Calculated properties

Formula	Space group	Case	Method	Remark	Electron affinity [eV]
CuRbO2(100) slab	C2/c	t_film = 15.9 Å	HSE06	-	3.90
HgCdSeTe(010) slab	Pmc2_1	t_film = 7.7 Å	r2SCAN	-	4.03
CoCuBaF6(100) slab	C2	t_film = 11.2 Å	HSE06	-	4.97
BeZn2Te3	-	(100) film, about 8 Å thick ({110} on the underlying cubic axes), with O for the outermost Te	PBEsol	-	5.02
AlP(001) slab	P4_2/mnm	t_film = 15.6 Å	WC	-	3.86
Sb4SSeTe4	Cm	sheet, 1 layer	r²SCAN+D3(BJ)	doubtful	4.05
TeAsI	P2_1/m	two-dimensional crystal, 1L	rVV10	-	4.48
MnFrBr3(10-10) slab	P6_3/mmc	t_film = 19.8 Å	PBEsol	not the ground state	3.42